Simulation summary

r²SCAN run on Ta3Ba3O10 in No. 63 finished: shear modulus of elasticity = 74 GPa, Young's modulus (Y) = 186 GPa
r²SCAN run on Zr2B3 in Cmcm finished: shear modulus of elasticity = 186 GPa, Young's modulus (Y) = 431 GPa